Calculated properties

With phonons at Γ and the response to a field (r²SCAN), we obtain for HgCd$_2$ZnSb$_4$ (Pc, monoclinic) a static dielectric constant used in AMSET of 36.5 and an effective polar optical phonon energy of 8 meV.
Calculations on MgAl$_2$GeO$_6$ (R3, rhombohedral) with r²SCAN+U yield a net magnetic moment μ of 0.00 μ_B/atom.
With hybrid DFT (HSE06), we obtain for SrO2 (Pna21) a theoretical minimum direct band gap of 5.45 eV.
With DFT (r2SCAN), we obtain for Gd$_3$W$_2$P$_3$N$_{12}$ (Ia$\bar{3}$d, cubic) (remark: without LO-TO splitting) a top zone-centre optical mode of 1011 cm-1.
Calculations on CuBe3GaO5 (R3m) with hybrid DFT (HSE06) yield a theoretical minimum direct band gap of 3.83 eV.
With hybrid DFT (HSE06), we obtain for Y$_5$Bi$_2$O$_6$F$_9$ (Pc, monoclinic) a theoretical minimum direct band gap of 4.90 eV.
With DFT (r2SCAN), we obtain for the (311) surface of Si$_7$C (P$\bar{4}$3m, cubic) a specific surface energy of 1.31 J/m².
With r²SCAN+rVV10, we obtain for CdBeS$_2$ (I$\bar{4}$2d, tetragonal) an atomic volume of 18.8 Å^3/atom.
Calculations on Mg$_2$Ga$_2$(CN$_2$)$_5$ (P$\bar{1}$, triclinic) with r²SCANh yield a clamped-ion dielectric permittivity ε(∞) of 3.15, a min. optical phonon freq. (Γ point) of -32 cm-1 and a maximum zone-center phonon frequency with LO-TO splitting of 2301 cm-1.
Calculations on AgGaAlP5 (I-4) with DFT (r2SCAN) yield an atomic volume of 19.8 Å^3/atom.
With DFT (r2SCAN), we obtain for Mg$_4$B$_6$O$_{12}$S (I$\bar{4}$3m, cubic) a ρ$_{calc}$ of 2.83 g/cm³, a decomposition energy (negative if stable) of -10 meV/atom and a cohesive energy of 6.20 eV atom⁻¹.
Calculations on As2S3 (C2) with hybrid DFT (HSE06) yield a theoretical minimum direct band gap of 2.27 eV. Experiment gives As2S3 (phase not stated) a smallest direct gap of 2.9 eV (single crystal, optical absorption and reflectivity).